Calculated properties

Q: What does PET-OMat-S (machine-learned potential) give for In$_{4}$P$_{3}$Sb (Cm)?
A: The G$_{VRH}$ is 26.96 GPa, the Young's modulus (Voigt–Reuss–Hill average) is 68.54 GPa, the VRH Poisson's ratio is 0.271, the empirical-model Hv is 4.071 GPa, the longitudinal acoustic velocity (polycrystalline average) is 4.201 km s⁻¹ and the transverse acoustic velocity v$_{T}$ in polycrystalline form is 2.354 km s⁻¹.

Q: What does PET-OMat-S (machine-learned potential) give for Al$_{3}$Rh (R$\bar{3}$m)?
A: The G$_{VRH}$ is 54.82 GPa, the Young's modulus (Voigt–Reuss–Hill average) is 140.0 GPa, the C$_{11}$ is 162.9 GPa, the C$_{12}$ is 57.40 GPa, the C$_{13}$ is 70.55 GPa and the C$_{33}$ is 235.1 GPa.

Task: estimate the PET-MAD-S 1.6 (machine-learned potential) result for Al$_{2}$InScN$_{4}$ (Pm).
Answer: G$_{VRH}$ 76.43 GPa and Young's modulus (Voigt–Reuss–Hill average) 199.2 GPa

Task: estimate the MACE-MPA-0 (machine-learned potential) result for Ga$_{2}$HfCo$_{2}$ (I4/mmm).
Answer: G$_{VRH}$ 39.98 GPa, Young's modulus (Voigt–Reuss–Hill average) 110.5 GPa, C$_{11}$ 166.4 GPa, C$_{12}$ 137.5 GPa, C$_{13}$ 154.3 GPa and C$_{33}$ 220.0 GPa